Simulation summary

Task: estimate the PBE0-D3(BJ) result for the gas-phase reaction AlCl(NMe2)2 → Al(NMe2)2 + Cl.
Answer: d<sub>reactant</sub>(Al-Cl), leaving ligand 2.104 Å, sum of Wiberg-Mayer bond orders to the leaving ligand 0.92, relaxed force constant of the cleaved bond, before cleavage 244 N/m, QTAIM charge of the leaving ligand in the reactant -0.83 e and electronic dissociation energy to unrelaxed fragments 507 kJ mol⁻¹